First-principles data

Task: estimate the HSE06 on r2SCAN geometries result for an O atom (bonded to 4 In; 2.94 Å from the defect) at an O vacancy (charge 0; the missing O was bonded to 3 In; nearest metals In at 1.8 Å, In at 2.0 Å, In at 2.5 Å, Zn at 3.4 Å and Ga at 3.5 Å) in a-In–Ga–Zn–O with cation ratio In:Ga:Zn = 2:3:1 (remark: such values missed their lab check; a learned potential made the glass).
Answer: NQCC C_Q for ¹⁷O 4.10 MHz

Q: What does r2SCAN on HSE06 geometries give for the Ga_Mg-Na_Mg associate in rock-salt MgO (charge -1, spin 1/2, about C2v symmetry, nucleus: Na with 6 O at 2.21 to 2.23 Å, part of the defect, 2.89 Å from the atom with the most spin) (remark: this charge is never the stable one)?
A: The ²³Na quadrupolar coupling constant CQ is 0.49 MHz and the atomic spin population (Voronoi partitioning) is 0.001 electrons.

Q: What does r2SCAN on HSE06 geometries give for a substitutional vanadium impurity at the lanthanum site in hexagonal La2O3 in P-3m1 (charge +1, spin 1/2, about Cs symmetry, nucleus: O with 1 V at 1.86 Å and 3 La at 2.56 to 2.62 Å, 1.86 Å from the atom with the most spin) (remark: in a test radical the isotropic part was over 25% off the all-electron value)?
A: The isotropic ¹⁷O hyperfine constant A_iso is -4.42 MHz and the uniaxial hyperfine constant b of the oxygen-17 nucleus (A∥ = a + 2b) is -8.94 MHz.

Q: What does ωB97X-D3(BJ) give for the reactant complex of the gas-phase abstraction Ir(acac)3 + CH3 → Ir(CH3C(O)CHC(CH2)O)(acac)2 + CH4 (doublet; acac: acetylacetonate)?
A: The ΔS with respect to the free reactants at 298 K and 1 bar is -93.4 J/(mol K), the Hirshfeld partial charge summed over the first reactant's atoms is 0.02 e and the net unpaired spin population on the atoms from the first reactant is 0.03.

Q: What does r2SCAN+rVV10 give for a shorted MIM structure with nitrogen-terminated TiN(111) plates and a (100)-oriented P42/nmc ZrO2 dielectric (8 cation planes thick, clamped to the polar phase's lattice, pseudocubic indices, fourfold axis in the plane along the polar phase's long axis, rock-salt TiN strained to fit the film, abrupt single-domain model) (remark: not checked against measurements)?
A: The algebraically smaller principal strain of the electrode made commensurate with the film (compression negative) is 1.7 % and the maximum principal strain of the electrode matched to the film (tensile positive) is 1.9 %.

Q: What does RPBE//rev-vdW-DF2 give for the reaction Rh(MeCp)(chd)* → Rh(cyclo[CH2CHCHCHCHCH])(MeCp)* + H* on Rh(211) precovered with 7.9 NH per nm² (1.78 nm² cell, chd: 1,3-cyclohexadiene) (remark: the barrier may be too low, as DFT didn't follow the whole path)?
A: The transition-state energy referenced to the vapour-phase reactant is 4.77 eV.

Task: estimate the PBEsol on r2SCAN geometries result for Ag impurity in Pd2Si in P-62m (rich limits set by the pure elements or spontaneous vacancies, ignoring other compounds) (remark: the same calculation in r2SCAN missed its lab check).
Answer: equilibrium activation energy Q for diffusion via Pd vacancies in the Pd-rich limit, measured from its lowest-energy site 4.09 eV and Q (V_Pd mechanism, equilibrium, Si-rich, from the most stable site) 2.00 eV

Q: What does optB86b-vdW on r2SCAN geometries give for Ga impurity in Ta2N in P-31m (rich limits set by the pure elements or spontaneous vacancies, ignoring other compounds) (remark: not checked against measurements)?
A: The Q_int (equilibrium, Ta-rich, from the most stable site) is 4.46 eV and the Q_int (equilibrium, N-rich, from the most stable site) is 6.00 eV.